Computed values

Cs2IrClBr5 in I4mm, #107; r2SCAN; D(E) averaged from about 0.4 eV below to about 0.4 eV above EF: 0.580 states/eV per atom; spin polarization near the Fermi level: -50.96 %; largest local magnetic moment (spin contribution): 0.563 μB
Ge3C2 in I-4m2, #119; MVS; D(E) averaged from about 0.4 eV below to about 0.4 eV above EF: 0.060 states/eV per atom
Y3Ir2In4 in P-6, #174; r2SCAN+SOC; D(E) averaged from about 0.4 eV below to about 0.4 eV above EF: 0.532 states/eV per atom
ordered Ta1.5Nb2.5W3 in Amm2, #38; BEEF-vdW; D(E) averaged from about 0.4 eV below to about 0.4 eV above EF: 0.841 states/eV per atom